DFT results

H₅KNaRh [Pmmm] / r²SCAN / ρ_calc: 2.67 g/cm³ / E_hull (compound itself excluded from the hull): 42 meV per atom / E_coh: 2.72 eV per atom
GeWO4 [C2/m] / r²SCAN+U / ρ_calc: 8.59 g/cm³
BCaN [I4/mmm] / r²SCAN / ρ_calc: 2.58 g/cm³ / E_coh: 5.38 eV per atom / N(E_F): 0.224 per eV per atom
NbO2I [P21/m] / r²SCAN+rVV10 / ρ_calc: 5.41 g/cm³ / E_hull (compound itself excluded from the hull): -20 meV per atom / E_coh: 5.71 eV per atom
K₂Li₁₂S₇ [P6̄] / r²SCAN / ρ_calc: 1.88 g/cm³ / E_hull (compound itself excluded from the hull): 28 meV per atom / E_coh: 3.43 eV per atom
Ir₂LiSn [Fm3̄m] / PBEsol / ρ_calc: 14.63 g/cm³ / N(E_F): 0.25 per eV per atom
perovskite KMgF3 [Pm-3m] / rev-vdW-DF2 / ρ_calc: 3.10 g/cm³ / E_hull (compound itself excluded from the hull): -22 meV per atom [experiment: density 3.15 g/cm³ (perovskite, single crystal, 293 K, bulk density)]
Cl₅Nb₃O₂ [Pnnm] / r²SCAN+rVV10 / ρ_calc: 4.15 g/cm³ / E_hull (compound itself excluded from the hull): -16 meV per atom / E_coh: 5.27 eV per atom [experiment: density 4.14 g/cm³ (single crystal, 295 K, X-ray density, single-crystal X-ray diffraction)]
Hg₂MoO₄·H₂O [Pbcn] / r²SCAN / ρ_calc: 6.00 g/cm³ / E_hull (compound itself excluded from the hull): 34 meV per atom / E_coh: 3.79 eV per atom
CaGa2Br4 [Cmmm] / r²SCAN+D3 / ρ_calc: 3.40 g/cm³ / E_hull (compound itself excluded from the hull): 92 meV per atom
GeIrTa [Pnma] / r²SCAN / ρ_calc: 15.98 g/cm³ / E_hull (compound itself excluded from the hull): 212 meV per atom / E_coh: 6.78 eV per atom / N(E_F): 0.18 per eV per atom
CaLa₄O₁₅Ti₄ [P3̄c1] / r²SCAN / ρ_calc: 5.87 g/cm³ / E_hull (compound itself excluded from the hull): 14 meV per atom / E_coh: 6.90 eV per atom
C15 MgZn2 [Fd-3m] / PBEsol / ρ_calc: 5.38 g/cm³ / N(E_F): 0.20 per eV per atom [experiment: MgZn2 (η', distorted Ni2In (B8_2) type, P21/m): density 4.34 g/cm³ (density from lattice constants, precipitate in Al-Zn-Mg alloy, electron diffraction)]
Cl₃OTa [P4₂/mnm] / r²SCAN / ρ_calc: 4.13 g/cm³ / E_hull (compound itself excluded from the hull): -11 meV per atom / E_coh: 4.97 eV per atom
BaH₄Mg [Cmcm] / r²SCAN+rVV10 / ρ_calc: 3.45 g/cm³ / E_hull (compound itself excluded from the hull): 6 meV per atom / E_coh: 2.76 eV per atom
laitakarite (Bi₄SSe₂) / optB86b-vdW / ρ_calc: 8.20 g/cm³ / E_hull (compound itself excluded from the hull): 7 meV per atom / N(E_F): 0.09 per eV per atom [experiment: density 7.93 g/cm³ (laitakarite)]
Cl₃LiMg [R3] / r²SCAN+rVV10 / ρ_calc: 2.28 g/cm³ / E_hull (compound itself excluded from the hull): 9 meV per atom / E_coh: 3.65 eV per atom
sodium disilicate (Na₂Si₂O₅) [R32] / r²SCAN / ρ_calc: 2.37 g/cm³ / E_hull (compound itself excluded from the hull): 67 meV per atom / E_coh: 5.52 eV per atom [experiment: Na2Si2O5 (β, P21/c): density 2.567 g/cm³ (X-ray density, X-ray diffraction)]
C₃MgTa₂ [Immm] / r²SCAN / ρ_calc: 10.43 g/cm³ / E_coh: 7.10 eV per atom / N(E_F): 0.134 per eV per atom
rhombohedral NaAsF6 [R-3] / r²SCAN / ρ_calc: 3.24 g/cm³ / E_hull (compound itself excluded from the hull): -184 meV per atom / E_coh: 3.74 eV per atom
CaAlCH [R3̄m] / r²SCAN / ρ_calc: 2.61 g/cm³ / E_hull (compound itself excluded from the hull): 34 meV per atom / E_coh: 4.35 eV per atom
Sr3Mn4Hg2P6 [C2/m] / r²SCAN+rVV10 / ρ_calc: 5.64 g/cm³ / E_hull (compound itself excluded from the hull): 104 meV per atom / E_coh: 3.57 eV per atom
AgCuPt₂ [R3̄m] / PBEsol / ρ_calc: 16.06 g/cm³ / N(E_F): 0.40 per eV per atom
Mo₂P₃ [P6₃/mmc] / r²SCAN / ρ_calc: 6.07 g/cm³ / E_coh: 4.88 eV per atom / N(E_F): 0.148 per eV per atom